polar orthorhombic (Pca21) HfO2 with La on 6.25% of the cation sites and compensating vacancies on 1.56% of the O sites, polar-phase (001) in-plane lattice, ε_∥ = +3%, this phase in its lowest-energy epitaxial orientation, single quasirandom Hf30La2O63 supercell
functional: HSE06 on r2SCAN+rVV10 geometries
remark: not checked against measurements
E_HOMO − E_HOMO(polar Pca2_1 film), anion-aligned: -0.02 eV
CBM relative to the polar Pca21 film's CBM, anion-aligned: 0.10 eV

polar orthorhombic (Pca21) HfO2 with Gd on 6.25% of the cation sites and compensating vacancies on 1.56% of the O sites, polar-phase (001) in-plane lattice, ε_∥ = +2%, this phase in its lowest-energy epitaxial orientation, single quasirandom Hf30Gd2O63 supercell
functional: HSE06 on r2SCAN+rVV10 geometries
remark: not checked against measurements; 4f levels left out
E_HOMO − E_HOMO(polar Pca2_1 film), anion-aligned: -0.02 eV
CBM relative to the polar Pca21 film's CBM, anion-aligned: 0.04 eV